Calculations on HfSi$_5$C$_3$Ge$_3$ (space group No. 6) with GGA-PBE yield a DOS within ~0.4 eV of E$_F$ of 0.297 states/eV per atom.